With r2SCAN, we obtain for substitutional Sb on the Ge site at the GaAs/Ge(110) interface (2D concentration of 1.46×10¹⁴ atoms per cm²) an energy on the substitutional site in the interior of Ge relative to the main interface site of 0.04 eV, an energy on the substitutional site in the fourth atomic layer of Ge relative to the main interface site of 0.05 eV, a ΔE (substituting for Ge in Ge atomic layer 2, relative to the main interface site) of 0.07 eV and an E(Ge site, 1st atomic layer of Ge) − E(main interface site) of 0.00 eV.

Calculations on Zr in place of Ni at the interface of NiSi0.5Ge0.5(010) on Si0.5Ge0.5(001) (1.62×10¹⁴ per cm²) with HSE06 (remark: another sort of site lies lower; a lone dopant may differ; an idealized interface; the same calculation in r2SCAN failed its lab check) yield an energy for Ni-site substitution in the second NiSi0.5Ge0.5 atomic layer with respect to the main interfacial site of 0.00 eV, an energy on the Si site in the third NiSi0.5Ge0.5 atomic layer relative to the main interface site of -0.15 eV and a relative energy (Ni site in bulk-like NiSi0.5Ge0.5 vs. main interface site) of 1.41 eV.

With HSE06, we obtain for As in place of Si at the interface of SiO2 on Si(001), abrupt model (1.69×10¹⁴ per cm²) (remark: energies inside the oxide are probably several eV too high; an idealized interface; this method failed its lab check) an energy on the substitutional site in the interior of Si relative to the main interface site of 0.01 eV, a ΔE (substituting for Si in Si atomic layer 2, relative to the main interface site) of 0.00 eV and a relative energy (Si site in bulk-like SiO2 vs. main interface site) of 6.07 eV.

Calculations on the Na interstitial at the interface between Ge and the Si(110) substrate (2D concentration of 1.59×10¹⁴ atoms per cm²) with HSE06 yield an E_rel of an interstitial in bulk Si vs. the main interface site of 0.35 eV, an energy difference, interfacial interstitial minus principal interface site of 0.00 eV and an E_rel of an interstitial in bulk Ge vs. the main interface site of -0.02 eV.

With HSE06, we obtain for S_Ge at the NiGe(010)/Ge(001) interface (2D concentration of 1.55×10¹⁴ atoms per cm²) (remark: an idealized interface; the same calculation in r2SCAN failed its lab check) an energy on the substitutional site in the interior of Ge relative to the main interface site of 1.97 eV, an E_rel (substitutional, Ge atomic layer 3, main interface site = 0) of 1.09 eV, an energy change on moving the impurity from the main interface site to the Ge site in the first atomic layer of NiGe of 0.00 eV and a relative energy (Ge site in bulk-like NiGe vs. main interface site) of 0.88 eV.

With r2SCAN, we obtain for TiN(111)/4H-SiC(0001) contact with interfacial Pt_Ti substitution (2D concentration of 3.05×10¹⁴ atoms per cm²) (remark: the contact is strongly strained; a lone dopant may differ; an idealized interface; this method failed its lab check on Si and Ge) an energy for Ti-site substitution in the second TiN atomic layer with respect to the main interfacial site of 0.00 eV and a relative energy (Ti site in bulk-like TiN vs. main interface site) of 0.10 eV.

With r2SCAN, we obtain for interfacial H interstitial, NiSi(010) on Si(001) (2D concentration of 1.69×10¹⁴ atoms per cm²) (remark: another sort of site lies lower; an idealized interface; this method failed its lab check) an E_rel of an interstitial in bulk Si vs. the main interface site of 1.26 eV, an energy difference, interfacial interstitial minus principal interface site of 0.00 eV, an energy change on moving the impurity from the main interface site to the Si site in the first atomic layer of NiSi of -0.38 eV and an interstitial energy in the NiSi interior with respect to the main interface site of 0.61 eV.

Calculations on TiN(001)/In0.5Ga0.5As(001) interface with O substituted for As (2D concentration of 1.44×10¹⁴ atoms per cm²) with HSE06 (remark: an idealized interface; the same calculation in r2SCAN failed its lab check on Si and Ge) yield a relative energy (As site in bulk-like In0.5Ga0.5As vs. main interface site) of 1.89 eV, an energy on the As site in the third In0.5Ga0.5As atomic layer relative to the main interface site of 1.16 eV and an energy change on moving the impurity from the main interface site to the As site in the first atomic layer of In0.5Ga0.5As of 0.00 eV.

With r2SCAN, we obtain for F as an interstitial at the interface of SiO2 on Si0.75Ge0.25(001) (1.66×10¹⁴ per cm²) (remark: another sort of site lies lower; energies inside the insulator are largely the cost of charging the slab; a lone dopant may differ; an idealized interface; this method failed its lab check) an interstitial energy in the Si0.75Ge0.25 interior with respect to the main interface site of 1.57 eV, an E(X_O, interface) − E(X, main interface site) of -0.26 eV, an energy difference, interfacial interstitial minus principal interface site of 0.00 eV, an interstitial energy in the SiO2 interior with respect to the main interface site of 2.27 eV and a relative energy (O site in bulk-like SiO2 vs. main interface site) of 0.81 eV.

Calculations on Ti substituting for Mo at the MoSi2(110)/Si(001) interface (2D concentration of 1.12×10¹⁴ atoms per cm²) with r2SCAN (remark: another sort of site lies lower; an idealized interface; this method failed its lab check) yield an E_rel of an interstitial in bulk Si vs. the main interface site of 2.61 eV, an energy difference, interfacial interstitial minus principal interface site of -0.19 eV, an energy change on moving the impurity from the main interface site to the Si site in the first atomic layer of MoSi2 of -0.29 eV, an energy for Mo-site substitution in the second MoSi2 atomic layer with respect to the main interfacial site of 0.00 eV and a relative energy (Mo site in bulk-like MoSi2 vs. main interface site) of 0.38 eV.

With r2SCAN, we obtain for interfacial H interstitial, WSi2(110) on Si(111) (2D concentration of 1.95×10¹⁴ atoms per cm²) (remark: another sort of site lies lower; a nearly equal site gives another shift; the contact is strongly strained; a lone dopant may differ; an idealized interface; this method failed its lab check) an E_rel of an interstitial in bulk Si vs. the main interface site of 1.19 eV, a ΔE (substituting for Si in Si atomic layer 2, relative to the main interface site) of -0.91 eV, an energy difference, interfacial interstitial minus principal interface site of 0.00 eV and an interstitial energy in the WSi2 interior with respect to the main interface site of 1.20 eV.

With r2SCAN, we obtain for Ge in place of Si at the interface of CoSi2(111) on Si(111), type B (1.95×10¹⁴ per cm²) (remark: the contact is strongly strained; an idealized interface; this method failed its lab check) a relative energy (Si site in bulk-like CoSi2 vs. main interface site) of 0.69 eV.

With r2SCAN, we obtain for P_Si at the NiSi(101)/Si(111) interface (2D concentration of 1.95×10¹⁴ atoms per cm²) (remark: an idealized interface; this method failed its lab check) an energy on the substitutional site in the interior of Si relative to the main interface site of 1.28 eV, an E(Si site, 6th atomic layer of Si) − E(main interface site) of 1.22 eV, an E_rel (substitutional, Si atomic layer 3, main interface site = 0) of 1.05 eV, an E(Si site, 1st atomic layer of Si) − E(main interface site) of 0.83 eV, an energy change on moving the impurity from the main interface site to the Si site in the first atomic layer of NiSi of 0.00 eV and a relative energy (Si site in bulk-like NiSi vs. main interface site) of 1.06 eV.

Calculations on N in place of Si at the interface of SiO2 on Si(111), abrupt model (1.95×10¹⁴ per cm²) with r2SCAN (remark: another sort of site lies lower; energies inside the oxide are probably several eV too high; an idealized interface; this method failed its lab check) yield an energy on the substitutional site in the interior of Si relative to the main interface site of 1.05 eV, an E_rel of an interstitial in bulk Si vs. the main interface site of 0.78 eV, an E(Si site, 6th atomic layer of Si) − E(main interface site) of 0.97 eV, an E_rel (substitutional, Si atomic layer 3, main interface site = 0) of 0.75 eV, a ΔE (substituting for Si in Si atomic layer 2, relative to the main interface site) of 0.00 eV and an E(Si site, 1st atomic layer of Si) − E(main interface site) of 1.83 eV.

With r2SCAN, we obtain for Sc substituting for Ni at the NiSi(010)/Si(001) interface (2D concentration of 1.69×10¹⁴ atoms per cm²) (remark: another sort of site lies lower; a lone dopant may differ; an idealized interface; this method failed its lab check) an E_rel of an interstitial in bulk Si vs. the main interface site of 2.64 eV, an energy for Ni-site substitution in the second NiSi atomic layer with respect to the main interfacial site of 0.00 eV, an energy on the Ni site in the third NiSi atomic layer relative to the main interface site of 0.24 eV, an energy on the Si site in the third NiSi atomic layer relative to the main interface site of -0.40 eV, a relative energy (Ni site in bulk-like NiSi vs. main interface site) of 1.77 eV and a relative energy (Si site in bulk-like NiSi vs. main interface site) of 0.47 eV.

Calculations on C in place of As at the interface of In0.25Ga0.75As on GaAs(001) (1.56×10¹⁴ per cm²) with HSE06 yield a relative energy (As site in bulk-like GaAs vs. main interface site) of 0.09 eV, an energy for As-site substitution in the second GaAs atomic layer with respect to the main interfacial site of 0.06 eV, an energy change on moving the impurity from the main interface site to the As site in the first atomic layer of In0.25Ga0.75As of 0.00 eV and a relative energy (As site in bulk-like In0.25Ga0.75As vs. main interface site) of -0.02 eV.

With r2SCAN, we obtain for W substituting for Ti at the C49-TiSi2(131)/Si(111) interface (2D concentration of 1.3×10¹⁴ atoms per cm²) (remark: an idealized interface; this method failed its lab check) an E_rel of an interstitial in bulk Si vs. the main interface site of 4.50 eV, a substitutional site energy on the Ti site in the first atomic layer of C49-TiSi2, relative to the main interface site of 0.00 eV and a relative substitution energy, Ti site, C49-TiSi2 bulk, vs. main interface site of 1.27 eV.

With HSE06, we obtain for interstitial chlorine at the interface between C49-TiSi2(021) and Si(110) (2D concentration of 1.19×10¹⁴ atoms per cm²) (remark: another sort of site lies lower; the contact is strongly strained; an idealized interface; the same calculation in r2SCAN failed its lab check) an E_rel of an interstitial in bulk Si vs. the main interface site of 3.74 eV, an energy difference, interfacial interstitial minus principal interface site of 0.00 eV and an interstitial site energy inside C49-TiSi2, referenced to the main interface site of 6.24 eV.

Calculations on Se in place of As at the interface of TiN(001) on In0.5Ga0.5As(001) (1.44×10¹⁴ per cm²) with HSE06 (remark: an idealized interface; the same calculation in r2SCAN failed its lab check on Si and Ge) yield a relative energy (As site in bulk-like In0.5Ga0.5As vs. main interface site) of 1.21 eV, an energy on the As site in the third In0.5Ga0.5As atomic layer relative to the main interface site of 0.76 eV and an energy change on moving the impurity from the main interface site to the As site in the first atomic layer of In0.5Ga0.5As of 0.00 eV.

Calculations on interstitial Cu at the SiO2/Si(001) interface, abrupt model (2D concentration of 1.69×10¹⁴ atoms per cm²) with HSE06 (remark: a nearly equal site gives another shift; energies inside the oxide are probably several eV too high; an idealized interface; this method failed its lab check) yield an E_rel of an interstitial in bulk Si vs. the main interface site of -0.13 eV, an energy difference, interfacial interstitial minus principal interface site of 0.00 eV and an interstitial energy in the SiO2 interior with respect to the main interface site of 1.37 eV.

With r2SCAN, we obtain for substitutional Zr on the Ti site at the C54-TiSi2(111)/Si(001) interface (2D concentration of 1.12×10¹⁴ atoms per cm²) (remark: an idealized interface; this method failed its lab check) an E_rel of an interstitial in bulk Si vs. the main interface site of 4.08 eV, a ΔE(X_Ti, layer 2 of C54-TiSi2), referenced to the main interface site of 0.00 eV, a relative energy of the substitutional impurity on the Ti site in the third atomic layer of C54-TiSi2, referenced to the main interface site of 0.35 eV and a site energy of the impurity at a bulk Ti lattice site in C54-phase TiSi2 with respect to the main interface site of 0.77 eV.

With r2SCAN, we obtain for Sb incorporated on As or P sites at the In0.5Ga0.5As/InP(001) heterojunction interface (2D concentration of 1.43×10¹⁴ atoms per cm²) a relative energy (P site in bulk-like InP vs. main interface site) of 0.06 eV, a ΔE (replacing P in InP atomic layer 6, with respect to the main interface site) of 0.06 eV, a relative energy for P-site substitution in the fourth InP atomic layer (main interface site = 0) of 0.06 eV, an energy for P-site substitution in the second InP atomic layer with respect to the main interfacial site of 0.03 eV, an energy change on moving the impurity from the main interface site to the As site in the first atomic layer of In0.5Ga0.5As of 0.00 eV and a relative energy (As site in bulk-like In0.5Ga0.5As vs. main interface site) of -0.04 eV.

Calculations on Al(001)/Ge(001) interface with Ga on the Ge site (2D concentration of 1.55×10¹⁴ atoms per cm²) with r2SCAN (remark: an idealized interface; this method failed its lab check) yield an energy on the substitutional site in the interior of Ge relative to the main interface site of 0.52 eV, an E(Ge site, 6th atomic layer of Ge) − E(main interface site) of 0.38 eV, an E_rel (substitutional, Ge atomic layer 3, main interface site = 0) of 0.23 eV, a ΔE (substituting for Ge in Ge atomic layer 2, relative to the main interface site) of 0.00 eV, an E(Ge site, 1st atomic layer of Ge) − E(main interface site) of 0.12 eV and an energy on the substitutional site in the interior of Al relative to the main interface site of 0.57 eV.

Calculations on K interstitial at the 4H-SiC(0001)/SiO2 interface (2D concentration of 1.74×10¹⁴ atoms per cm²) with HSE06 (remark: energies inside the insulator are largely the cost of charging the slab; a lone dopant may differ; an idealized interface; this method failed its lab check) yield an E(interstitial, bulk 4H-SiC) − E(main interface site) of 11.66 eV and an energy difference, interfacial interstitial minus principal interface site of 0.00 eV.